DFT results

| Formula | Symmetry | Method | Remark | Alloy formation enthalpy from the P2/m parent compounds Pb₂HgSnTe₄ and Pb₂HgSnSe₄ [meV/atom] |
|---|---|---|---|---|
| Pb₂HgSnTe₂Se₂ | P2/m, no. 10 | r²SCAN-L | doubtful: it includes the strain energy of another functional's geometry | 7.843 |